crystal; symmetry; system; method; remark; result
monoclinic HfO2; -; Cu interstitial paired with In on the Hf site, net charge 0 e; r2SCAN; such values missed their lab check; "O 1s initial-state CLS (binding-energy scale, perfect-crystal reference) of one atom at a distance of 1.8 Å from the defect centre 0.32 eV; average change in oxygen 1s binding energy from its perfect-crystal value for 2 atoms 1.9 Å from the defect center (initial-state approximation) 0.01 eV; O 1s initial-state CLS (binding-energy scale, perfect-crystal reference) of one atom at a distance of 2.4 Å from the defect centre -0.31 eV; O 1s initial-state CLS (binding-energy scale, perfect-crystal reference) of one atom at a distance of 2.9 Å from the defect centre 0.57 eV; initial-state ΔBE(O 1s) w.r.t. perfect crystal (one atom at r = 3.0 Å from defect center, 3rd highest value of 3 site types at this r) -0.13 eV; initial-state O 1s core-level binding energy shift relative to the pristine crystal for an atom 3.0 Å from the defect center (2nd highest value among 3 inequivalent site types at that distance) 0.05 eV"
monoclinic Ga2O3; -; Co on the Ga site, q = 0, 6-fold coordinated Ga site, host Ga–O bond lengths 1.94–2.07 Å; r2SCAN; "such values missed their lab check; the ground state's spin is unsure"; "initial-state ΔBE(O 1s) w.r.t. perfect crystal (one atom at r = 1.9 Å from defect center, 3rd highest value of 3 site types at this r) 0.02 eV; initial-state O 1s core-level binding-energy shift relative to the perfect crystal, averaged over 2 atoms 1.9 Å from the defect center (2nd highest value among 3 site types at that distance) 0.13 eV; initial-state O 1s core-level binding-energy shift relative to the perfect crystal (single atom 1.9 Å from the defect center, highest value among 3 inequivalent sites at that distance) 0.25 eV; average change in oxygen 1s binding energy from its perfect-crystal value for 2 atoms 2.0 Å from the defect center (initial-state approximation) 0.24 eV; O 1s initial-state CLS (binding-energy scale, perfect-crystal reference) of one atom at a distance of 3.5 Å from the defect centre -0.06 eV"
ordered Hf0.5Zr0.5O2; Pc, no. 7; Ta on the Hf site paired with La on the Zr site, ferroelectric orthorhombic phase with alternating (001) planes of Hf and Zr, q = 0; r2SCAN; such values missed their lab check; "O 1s initial-state CLS (binding-energy scale, perfect-crystal reference) of one atom at a distance of 0.9 Å from the defect centre 0.10 eV; O 1s initial-state CLS (binding-energy scale, perfect-crystal reference) of one atom at a distance of 2.1 Å from the defect centre 0.57 eV; O 1s initial-state CLS (binding-energy scale, perfect-crystal reference) of one atom at a distance of 2.2 Å from the defect centre -0.23 eV; O 1s initial-state CLS (binding-energy scale, perfect-crystal reference) of one atom at a distance of 2.6 Å from the defect centre 0.20 eV; O 1s initial-state CLS (binding-energy scale, perfect-crystal reference) of one atom at a distance of 2.7 Å from the defect centre 0.27 eV; O 1s initial-state CLS (binding-energy scale, perfect-crystal reference) of one atom at a distance of 2.9 Å from the defect centre -0.15 eV"
zircon-type HfSiO4; -; H interstitial paired with Al on the Si site, net charge 0 e; r2SCAN; such values missed their lab check; "O 1s initial-state CLS (binding-energy scale, perfect-crystal reference) of one atom at a distance of 0.9 Å from the defect centre 1.28 eV; O 1s initial-state CLS (binding-energy scale, perfect-crystal reference) of one atom at a distance of 1.9 Å from the defect centre -0.74 eV; O 1s initial-state CLS (binding-energy scale, perfect-crystal reference) of one atom at a distance of 2.1 Å from the defect centre -0.57 eV; oxygen 1s initial-state core-level shift (CLS) in binding energy with respect to the pristine crystal, for the one atom with the lower value among 2 inequivalent types 2.6 Å from the center of the defect -0.71 eV; initial-state O 1s core-level binding energy shift relative to the pristine crystal for an atom 2.6 Å from the defect center (higher value of 2 inequivalent site types at that distance) 0.23 eV; O 1s initial-state CLS (binding-energy scale, perfect-crystal reference) of one atom at a distance of 2.7 Å from the defect centre 0.09 eV"